Calculated properties

r²SCAN+rVV10 run on Si(110) terminated with one H per outermost Si atom, etch step (*Si)(*SiH)Si(OH)2 + OH(g) → (*SiH)Si(OH)3 + *Si• (OH• breaking the Si-Si back bond; once the site has reacted with 1 H2O), lateral cell area of 1.25 nm² finished: equilibrium length of the newly formed Si-O bond in the optimized product structure = 1.64 angstrom